Computed values

Formula, Space group, System, Functional, Remark, Result
Sr2NbVO6, I4/m, -, r²SCAN+U, -, formation energy -3.18 eV/atom
Mg2TaN3, C2/c, -, r2SCAN, -, static dielectric constant 21.9
ZnSn(BO3)2, R-3, -, r2SCAN, -, formation energy -2.20 eV/atom
CdGa2SnAs4, I-42m, -, r²SCAN+SOC, "The undoped crystal's own electrons and holes change the coefficient by 10 μV/K or more up to 10¹⁹ per cm³ at 600 K and up to 10¹⁹ at 900 K, and the second set's often at heavier doping and lower temperature too. Those values, of which some even have their sign reversed, hang on the gap, and on giving electrons and holes the same relaxation time. r2SCAN usually makes a gap too narrow. HSE06 gives these bands a gap of 0.57 eV", 300 K thermoelectric power (TEP) without doping -289 uV/K; 600 K thermoelectric power (TEP) without doping -150 uV/K; 900 K thermoelectric power (TEP) without doping -107 uV/K
SrCaZnSbAs, Cmc21, p-type transport, r²SCAN+SOC, "The undoped crystal's own electrons and holes change the coefficient by 10 μV/K or more up to 10¹⁸ per cm³ at 900 K, and the second set's often at heavier doping and lower temperature too. Those values hang on the gap, and on giving electrons and holes the same relaxation time. r2SCAN usually makes a gap too narrow. HSE06 gives these bands a gap of 0.83 eV", 600 K Seebeck coefficient when doped to 1e+18 carriers per cubic centimeter 452 uV/K; 600 K Seebeck coefficient when doped to 1e+19 carriers per cubic centimeter 267 uV/K; 600 K Seebeck coefficient when doped to 1e+20 carriers per cubic centimeter 126 uV/K
SiTeS, P21/c, at a temperature of 600 K, r²SCAN+rVV10, -, 100 × F_cubic/F_harmonic at classical thermal displacements 23; percentage of the inverse lifetime of heat-carrying phonons due to four-phonon collisions 26; percentage contribution of tunneling to thermal conductivity 12
Ag2AlBO4, I-4, electron transport, r²SCAN+SOC, -, 300 K Seebeck coefficient when doped to 1e+18 carriers per cubic centimeter -376 uV/K; 300 K Seebeck coefficient when doped to 1e+19 carriers per cubic centimeter -188 uV/K; 300 K Seebeck coefficient when doped to 1e+20 carriers per cubic centimeter -57 uV/K
Ba2B2O5, P21/c, -, r2SCAN, -, highest phonon frequency ω_max 1471 cm⁻¹; maximum ω_LO(Γ) 1471 cm⁻¹; average phonon wavenumber 470 cm⁻¹; Θ_D from the first moment of the phonon DOS 901 K; widest gap in the phonon density of states 219 cm⁻¹; zero-point energy (ZPE) 87.4 meV/atom